First-principles data

InSn (P-3m1) (4 + 4 superlattice) was studied in r²SCAN (remark: doubtful: the k-mesh, or the interpolation on it, may be too coarse), where its mean NN distance equals 3.337 angstrom, its lattice parameter a equals 3.353 angstrom and its unit cell dimension c equals 21.92 angstrom.